Calculated properties

Al2Cr2WO12 (No. 2) / r²SCAN / formation energy per atom: -2.3 eV/atom
Rh2Hg5As4 (No. 128) / r2SCAN+rVV10 / formation energy per atom: 0.0 eV/atom
CaLaAlSiO6 (No. 216) / r²SCAN / formation energy per atom: -3.4 eV/atom
AlCrV2O6 (R3) / HSE / formation energy per atom: -2.7 eV/atom
Cs2Cu4Te9 (No. 146) / r2SCAN+rVV10 / formation energy per atom: -0.3 eV/atom
Ti2In5 (No. 127) / r²SCAN / formation energy per atom: -0.3 eV/atom
MgMn3Au2Te12 (No. 6) / r²SCAN / formation energy per atom: -0.3 eV/atom
BaNbF7 (No. 205) / r²SCAN / formation energy per atom: -3.8 eV/atom
Pb7TcS24 (No. 8) / r2SCAN+rVV10 / formation energy per atom: -0.2 eV/atom
CaGa25SnAs27 (R3m) / r2SCANh / formation energy per atom: -0.5 eV/atom
chromium carbodiimide (Cr2(CN2)3) (No. 167) / r²SCAN / formation energy per atom: -0.3 eV/atom
CaFe3Ti4O12 (No. 204) / r2SCAN+U / formation energy per atom: -2.8 eV/atom
LaYb3H9 (No. 156) / r²SCAN / formation energy per atom: -0.7 eV/atom
Y2Ti3O7S2 (No. 36) / r²SCAN / formation energy per atom: -3.2 eV/atom
Y2OS2 (No. 62) / r²SCAN / formation energy per atom: -2.9 eV/atom
Sc3CO2 (Cmcm) / r²SCAN / formation energy per atom: -2.3 eV/atom
NaNi17CuIn36Sn5 (No. 1) / r²SCAN / formation energy per atom: -0.2 eV/atom
LuFe2SiC (Cmcm) / r²SCAN / formation energy per atom: -0.5 eV/atom
(NH4)8(ClO4)(IO4)7 (No. 1) / HSE06+D3 / formation energy per atom: -0.4 eV/atom
W4Mo (No. 139) / r²SCAN / formation energy per atom: 0.0 eV/atom
sodium niobate (NaNbO3) (No. 54) / r²SCAN / formation energy per atom: -2.7 eV/atom; vs measured: NaNbO3 (Pbcm): formation enthalpy = -1315.9 kJ/mol (298 K)
RhPt4Ga2 (Ibam) / r²SCAN / formation energy per atom: -0.4 eV/atom
Ni2Pd (Fd-3m) / r²SCAN / formation energy per atom: 0.1 eV/atom
In4Se5S (No. 119) / r²SCAN / formation energy per atom: -0.7 eV/atom
Cs2Zn5Te6 (No. 115) / r2SCAN+rVV10 / formation energy per atom: -0.7 eV/atom
Be3WN4 (No. 215) / HSE / formation energy per atom: -0.8 eV/atom
LiSr8Co14RuO32 (No. 6) / r2SCAN+U / formation energy per atom: -1.8 eV/atom
K5Tl(CN2)3 (No. 1) / r²SCAN / formation energy per atom: -0.5 eV/atom
ThCu4Au (No. 216) / r²SCAN / formation energy per atom: -0.3 eV/atom
Y8Ir (No. 164) / GGA-PBEsol / formation energy per atom: -0.1 eV/atom
RbKTi4W10Bi2 (No. 129) / r2SCAN+rVV10 / formation energy per atom: -0.1 eV/atom
Li10Mg3Zn7N10 (P-4m2) / r²SCAN / formation energy per atom: -0.5 eV/atom